Simulation summary

With DD-r2SCAN, we obtain for a C–F defect pair (CO–FO) in ferroelectric orthorhombic HfO2 (in its lowest form at each charge) (remark: unreliable, as a carrier is only weakly bound; not checked against measurements) a lowest principal value of the elastic dipole (positive if it expands the crystal) (charge -3, Fermi level at the valence band top) of 6.2 eV, a middle principal value of the elastic dipole (positive if it expands the crystal) (charge -3, Fermi level at the valence band top) of 20.4 eV and a highest principal value of the elastic dipole (positive if it expands the crystal) (charge -3, Fermi level at the valence band top) of 30.0 eV.